{"formula": "PbSi5Ge6", "sg": "#156", "case": "+1.5% uniaxial strain parallel to [0001]", "xc": "r2SCAN", "theoretical bandgap [eV]": 0.0}